First-principles data

Crystal & Case & Theory & Remark & Quadrupole coupling C_Q of ¹⁷O [MHz] & Field-gradient asymmetry η \\
\hline
InGaZnO$_4$ with an amorphous structure & O atom (bonded to 1 In, 2 Ga and 1 Zn; 3.55 Å from the defect) at interstitial H (charge -1; as a hydroxyl; nearest metals Zn at 2.3 Å, Ga at 2.3 Å, In at 2.6 Å, Ga at 2.7 Å and Ga at 3.2 Å) & DFT (r2SCAN) & such values missed their lab check; a learned potential made the glass; it may ionize in a larger cell; metals trap two of the electrons, and in HSE06 such forms are almost never as stable as charge +1; includes a lasting rearrangement of the glass; the sign means little, as η is near 1 & 3.28 & 0.95 \\